We ran r²SCAN+rVV10 on Rb₃Sr₂CaCl₉ (P-3m1) and found that its main component Vzz of the EFG tensor at Sr is -0.32 ×10²¹ V/m², its EFG asymmetry (Sr) is 0.00, its absolute value of the nuclear quadrupole coupling constant of strontium is 2.39 MHz, its maximum strontium nuclear quadrupole resonance (NQR) frequency is 0.398 MHz, its main component Vzz of the EFG tensor at Ca is 0.153 ×10²¹ V/m² and its EFG asymmetry (Ca) is 0.00.

We ran r²SCAN on PtCuGa (C2/m) and found that its main component Vzz of the EFG tensor at Cu is 1.73 ×10²¹ V/m², its EFG asymmetry (Cu) is 0.83, its absolute value of the nuclear quadrupole coupling constant of copper is 9.20 MHz, its maximum copper nuclear quadrupole resonance (NQR) frequency is 5.10 MHz, its main component Vzz of the EFG tensor at Ga is 6.41 ×10²¹ V/m² and its EFG asymmetry (Ga) is 0.23.

We ran r²SCAN on CuPdSbSe₃ (P2₁2₁2₁) and found that its main component Vzz of the EFG tensor at Cu is 2.22 ×10²¹ V/m², its EFG asymmetry (Cu) is 0.59, its absolute value of the nuclear quadrupole coupling constant of copper is 11.8 MHz, its maximum copper nuclear quadrupole resonance (NQR) frequency is 6.23 MHz, its main component Vzz of the EFG tensor at Sb is -20.1 ×10²¹ V/m² and its EFG asymmetry (Sb) is 0.38.

We ran r²SCAN on Sc₂CrAgC (P4/mmm) and found that its main component Vzz of the EFG tensor at Sc is -7.44 ×10²¹ V/m², its EFG asymmetry (Sc) is 0.22, its absolute value of the nuclear quadrupole coupling constant of scandium is 39.6 MHz, its maximum scandium nuclear quadrupole resonance (NQR) frequency is 8.43 MHz, its main component Vzz of the EFG tensor at Cr is -15.2 ×10²¹ V/m² and its EFG asymmetry (Cr) is 0.00.

When Gd₃Si₂S₈At (C2/c) is calculated with r²SCAN, the main component Vzz of the EFG tensor at Si is -1.05 ×10²¹ V/m², the EFG asymmetry (Si) is 0.36, the main component Vzz of the EFG tensor at At is -53.3 ×10²¹ V/m² and the EFG asymmetry (At) is 0.28.

When Rb₅AuO (C2/c) is calculated with r²SCAN, the main component Vzz of the EFG tensor at O is -0.65 ×10²¹ V/m², the EFG asymmetry (O) is 0.97, the absolute value of the nuclear quadrupole coupling constant of oxygen is 0.401 MHz and the maximum oxygen nuclear quadrupole resonance (NQR) frequency is 0.107 MHz.

When Cs3MnBr7 (P4/mbm) is calculated with r²SCAN+U+rVV10, the main component Vzz of the EFG tensor at Mn is -1.44 ×10²¹ V/m², the EFG asymmetry (Mn) is 0.13, the absolute value of the nuclear quadrupole coupling constant of manganese is 11.5 MHz and the maximum manganese nuclear quadrupole resonance (NQR) frequency is 3.45 MHz.

We ran r²SCAN on La2Pd2GeBi (P-6m2) and found that its main component Vzz of the EFG tensor at La is -0.95 ×10²¹ V/m², its EFG asymmetry (La) is 0.00, its absolute value of the nuclear quadrupole coupling constant of lanthanum is 4.72 MHz, its maximum lanthanum nuclear quadrupole resonance (NQR) frequency is 1.01 MHz, its main component Vzz of the EFG tensor at Ge is -3.61 ×10²¹ V/m² and its EFG asymmetry (Ge) is 0.00.

When CH4LaNaO7P2 (P21/c) is calculated with r²SCAN+rVV10, the main component Vzz of the EFG tensor at Na is -0.90 ×10²¹ V/m², the EFG asymmetry (Na) is 0.83, the absolute value of the nuclear quadrupole coupling constant of sodium is 2.25 MHz, the maximum sodium nuclear quadrupole resonance (NQR) frequency is 1.25 MHz, the main component Vzz of the EFG tensor at La is 8.35 ×10²¹ V/m² and the EFG asymmetry (La) is 0.18.

We ran r²SCAN+U on LaCe₂O₄I (P4/mmm) and found that its main component Vzz of the EFG tensor at La is -1.40 ×10²¹ V/m², its EFG asymmetry (La) is 0.00, its absolute value of the nuclear quadrupole coupling constant of lanthanum is 6.97 MHz, its maximum lanthanum nuclear quadrupole resonance (NQR) frequency is 1.49 MHz, its main component Vzz of the EFG tensor at O is -1.15 ×10²¹ V/m² and its EFG asymmetry (O) is 0.06.

When YCuSnTe₂Se (Cmcm) is calculated with r²SCAN+rVV10, the main component Vzz of the EFG tensor at Sn is -4.03 ×10²¹ V/m², the EFG asymmetry (Sn) is 0.91, the main component Vzz of the EFG tensor at Te is -7.34 ×10²¹ V/m², the EFG asymmetry (Te) is 0.60, the main component Vzz of the EFG tensor at Se is -14.5 ×10²¹ V/m² and the EFG asymmetry (Se) is 0.49.

We ran r²SCAN on NbPdCu (I4mm) and found that its main component Vzz of the EFG tensor at Nb is -1.88 ×10²¹ V/m², its EFG asymmetry (Nb) is 0.00, its absolute value of the nuclear quadrupole coupling constant of niobium is 14.5 MHz, its maximum niobium nuclear quadrupole resonance (NQR) frequency is 2.42 MHz, its main component Vzz of the EFG tensor at Pd is 2.39 ×10²¹ V/m² and its EFG asymmetry (Pd) is 0.00.

When LaCu11Ga (C2/m) is calculated with r²SCAN, the main component Vzz of the EFG tensor at La is -4.60 ×10²¹ V/m², the EFG asymmetry (La) is 0.68, the absolute value of the nuclear quadrupole coupling constant of lanthanum is 22.9 MHz, the maximum lanthanum nuclear quadrupole resonance (NQR) frequency is 4.67 MHz, the main component Vzz of the EFG tensor at Ga is 4.72 ×10²¹ V/m² and the EFG asymmetry (Ga) is 0.65.

We ran r²SCAN on AgZnPS₄ (Pna2₁) and found that its main component Vzz of the EFG tensor at Ag is 4.17 ×10²¹ V/m², its EFG asymmetry (Ag) is 0.29, its main component Vzz of the EFG tensor at Zn is -1.57 ×10²¹ V/m², its EFG asymmetry (Zn) is 0.72, its absolute value of the nuclear quadrupole coupling constant of zinc is 4.63 MHz and its maximum zinc nuclear quadrupole resonance (NQR) frequency is 1.28 MHz.

We ran r²SCAN+U on SrVO₃ (P-1) and found that its main component Vzz of the EFG tensor at Sr is 8.35 ×10²¹ V/m², its EFG asymmetry (Sr) is 0.38, its absolute value of the nuclear quadrupole coupling constant of strontium is 61.6 MHz, its maximum strontium nuclear quadrupole resonance (NQR) frequency is 10.1 MHz, its main component Vzz of the EFG tensor at V is 5.00 ×10²¹ V/m² and its EFG asymmetry (V) is 0.34.

When Cs₂HgIn₂Cl₆ (P-1) is calculated with r²SCAN+rVV10, the main component Vzz of the EFG tensor at Cs is 3.18 ×10²¹ V/m², the EFG asymmetry (Cs) is 0.47, the absolute value of the nuclear quadrupole coupling constant of cesium is 0.264 MHz, the maximum cesium nuclear quadrupole resonance (NQR) frequency is 0.055 MHz, the main component Vzz of the EFG tensor at In is -15.6 ×10²¹ V/m² and the EFG asymmetry (In) is 0.27.